Q: What does r²SCAN give for ordered Hf0.875Ti0.125O2 [P1]?
A: The volume is 11.0 Å³ per atom.

Q: What does r²SCAN give for GdMo2Al4 [I4/mmm]?
A: The volume is 17.3 Å³ per atom.

Q: What does r²SCAN give for beta-Ge3N4 [P63/m]?
A: The volume is 12.3 Å³ per atom.

Task: estimate the r²SCAN result for a substitutionally disordered alloy of (GaxAl1−x)2O3 (x = 0.104) [C2/m].
Answer: volume 9.5 Å³ per atom

Task: estimate the r²SCAN result for Sr2YSbO6 [Fm-3m].
Answer: volume 14.3 Å³ per atom

Q: What does r²SCAN give for a substitutionally disordered alloy of Y5Si0.75Ga2.25 [P6_3/mcm]?
A: The volume is 25.9 Å³ per atom.

Task: estimate the r²SCAN result for a substitutionally disordered alloy of Ag1−xHfx (x = 0.25) [P6_3/mmc].
Answer: volume 18.3 Å³ per atom

Task: estimate the r²SCAN result for Ca2FePtO6 [P2_1/c].
Answer: volume 11.2 Å³ per atom